Calculated properties

## InP(001) with a Ni5Ga3 overlayer
r2SCAN with HSE06 band edges results
remark: this method failed its lab check
Schottky barrier height for electrons: 0.43 eV
Schottky barrier height for holes: 0.91 eV

## Ti5Al2C3(0001)/MgRh2O4(111) junction
r2SCAN+rVV10 results
remark: this method failed a lab check: work of separation
work of separation (WoS): 4.51 J/m2

## crystalline MoTaN2 on amorphous HfO2 with 2 O/nm² between them
r2SCAN meta-GGA results
remark: a learned potential made the glass
electrode work function (WF) after interface cleavage: 4.856 eV
unrelaxed work of separation: 3.600 J/m2

## Be2Fe on α-Ga2O3(0001)
r2SCAN meta-GGA results
specific interfacial energy: -3.10 J/m2